{"compound": "S_C near the 4H-SiC(11-20)/SiO2 interface", "system": "2.2 Å into the 4H-SiC from interface 1", "method": "HSE06", "remark": "one site in one model; this method missed its lab check", "ε(+1/0) − E_VBM, 4H-SiC [eV]": 1.45}